Calculations on an O atom (neighbours Ga at 1.90 Å (which has 4 O), Zn at 1.99 Å (4 O), Zn at 2.07 Å (4 O), Zn at 2.10 Å (4 O); 2.2 Å from the defect) at an O vacancy (charge +2; the missing O was bonded to 2 Ga and 1 Zn; nearest metals Ga at 2.0 Å, Zn at 2.5 Å, Zn at 3.1 Å, Ga at 3.2 Å and Zn at 3.4 Å) in amorphous In-Ga-Zn-O (In:Ga:Zn = 1:3:6) with LAK on r2SCAN geometries (remark: such values missed their lab check; a learned potential made the glass; includes a lasting rearrangement of the glass) yield a ¹⁷O NMR quadrupolar coupling parameter C_Q of -2.89 MHz and an EFG tensor asymmetry of 0.57.

With B3LYP-D4/C-PCM, we obtain for the second intermediate in the aqueous cleavage of the Ge-Si bond of GeH(SiH3)(OH)-SiH3 (a cluster model of SiGe) by water (helped by H3PO4) (3 further explicit waters, etchant at 1 mol/L, direct path with no adduct; at this point: with the bond broken and a new group on the center) a Ge–Si distance to the leaving group of 4.154 Å.

With ωB97M-V/SMD//B3LYP-D4, we obtain for the aqueous oxidation of the Ge-Ge bond of Ge(OH)3-GeH3 (a cluster model of germanium) by H2O2 with F⁻ (3 further explicit waters, etchant at 1 mol/L, its parts already together, multistep oxidation) (remark: this method missed its lab check; probably too high, as this functional overestimates saddles with a long O-O bond; ωB97M-V's barriers for Ge and SiGe are far above those from measured etch rates) an electronic part (gas phase) of the Gibbs activation barrier at 25 °C of -35.1 kJ/mol, an implicit-solvent correction to the activation free energy at 25 °C of 104.0 kJ/mol, a ΔZPE term of the free-energy barrier ΔG‡ at 25 °C of -4.8 kJ/mol, a thermal enthalpy part of the Gibbs energy barrier at 25 °C of -1.9 kJ/mol and an entropy correction (-TΔS) to the Gibbs activation energy at 25 °C of 57.9 kJ/mol.

Calculations on an O atom (of a hydroxyl; neighbours Zn at 2.00 Å (which has 3 O), In at 2.14 Å (5 O); H at 0.963 Å; 0.96 Å from the defect) at interstitial H (charge -1; as a hydroxyl; nearest metals Zn at 2.6 Å, In at 2.7 Å, Ga at 3.4 Å, Ga at 3.5 Å and Zn at 3.6 Å) in low-density a-InGaZnO₄ (ρ = 5.24 g/cm³) with r2SCAN ΔSCF (remark: a learned potential made the glass; metals trap two of the electrons, and in HSE06 such forms are almost never as stable as charge +1; includes a lasting rearrangement of the glass; without the cell's charged background, about 0.2 eV higher per unit of positive charge) yield an EB(O 1s) − ⟨EB(O 1s, defect-free film)⟩ of 1.37 eV.

Calculations on the reaction Se-Se + H2 → Se-H + H-Se of one molecule with one Se-Se bond in amorphous GeSe2 (at one 2.34 Å bond picked as typical, with the attacked Se bonded to 1 Se and 1 Ge, and the leaving Se to 1 Se and 1 Ge at an angle of 102° to the bond, in the product) with r2SCAN+rVV10 (remark: a learned potential made the glass) yield a Se(attacked)–Se(leaving) distance of 3.51 Å, a d(Se–H) between the attacked atom and the attacking atom from the molecule of 1.48 Å, a d(H_attacking–H_transferred) of 4.16 Å and a d(Se_leaving–H_transferred) of 1.47 Å.

Calculations on the recoil ejection of Si(OH) from the surface of Si₀.₅Ge₀.₅(100) terminated with OH on the Si and H on the Ge of every mixed Si–Ge dimer, in an alternating arrangement along the row (kick along the outward normal to the group Si(OH) as a whole, which has 2 Si-Ge and 1 Si-Si bonds to the surface and whose Si lies 2.13 Å below the highest atom, 1.22 nm² cell at 0 K) with r²SCAN yield a ⟨d(Si-Ge)⟩ to the surface before the kick of 2.44 Å, a length of its Si-Si bond to the surface (before the kick) of 2.37 Å, a length of the group's internal Si-O bond before the kick of 1.66 Å, a length of the group's internal O-H bond before the kick of 0.96 Å and a total Bader charge of the group before recoil of 0.24 e.

With HSE, we obtain for Mg on Si's site next to interstitial F in 4H-SiC (P63mc) (4H polytype, charge +1, spin 1, on the quasi-cubic site of Si, about Cs symmetry, nucleus: Mg with 1 F at 1.78 Å, 4 C at 2.03 to 2.23 Å and 3 Si at 2.55 to 2.58 Å, part of the defect, 2.12 Å from the atom with the most spin) (remark: the isotropic part lacks core polarization) a magnesium-25 hyperfine interaction along the principal axis of weakest coupling of 2.40 MHz, an intermediate-magnitude principal value of the ²⁵Mg hyperfine tensor of 2.79 MHz and a ²⁵Mg principal hyperfine coupling constant of largest magnitude of 7.74 MHz.

Calculations on solid C10H14GeN2 (SMILES CC(C)(C)[N]1[Ge][NH]c2ccccc21) (molecular crystal, space group P1̄, Z = 16 in the primitive cell) with rev-vdW-DF2 yield a ρ_calc of 1.508 g/cm^3.

With binary-encounter-Bethe (BEB) theory on G0W0 levels//ωB97X-D3(BJ), we obtain for gaseous Si(CH2SiMe3)Cl3 (name: trichloro(trimethylsilylmethyl)silane) (remark: not checked against measurements) a Maxwellian electron-impact ionization rate coefficient at Te = 2 eV of 4.7e-16 m³/s, a Maxwellian electron-impact ionization rate coefficient at Te = 3 eV of 4.8e-15 m³/s, a Maxwellian electron-impact ionization rate coefficient at Te = 5 eV of 3.6e-14 m³/s and a Maxwellian electron-impact ionization rate coefficient at Te = 10 eV of 2e-13 m³/s.

Calculations on gaseous Ru(C6H6) (name: (benzene)ruthenium) with binary-encounter-Bethe (BEB) theory on Hartree-Fock orbitals with an ωB97M-V threshold (remark: not checked against measurements) yield a Maxwellian electron-impact ionization rate coefficient at Te = 2 eV of 2.5e-15 m³/s.

With rev-vdW-DF2, we obtain for an ordered monolayer of the carboxylic acid C7H6O2 (R-COOH → RCOO* + ½ H2, R = phenyl) on bare θ-TaN(0001), ending in Ta (remark: not checked against measurements; the uncoated surface has a lower, rebuilt form; a small difference, which magnifies errors; at one density or more, a carboxylate has bent over, and binds through its carbon too; at one density or more, a ring has leant over, and binds through its carbons) an incremental reaction energy per added molecule (3.36 → 3.84 nm⁻², negative if exothermic) of -4.0 eV.

With TASK, we obtain for oxygen interstitial close to the amorphous HfO₂/amorphous InGaZn₄O₇ interface (0.3 Å into amorphous HfO₂ from interface 2, bonded to 1 O at charge +2 and to 1 Hf + 1 In + 1 Zn at charge -2) (remark: one site in one model; shallow levels aren't counted; includes a wider rearrangement of the stack; its depth differs with its charge) a most stable defect charge state with the Fermi energy at the amorphous InGaZn₄O₇ valence-band edge of 2 e and a stable charge state with the Fermi level at the conduction band minimum of a-InGaZn₄O₇ of -2 e.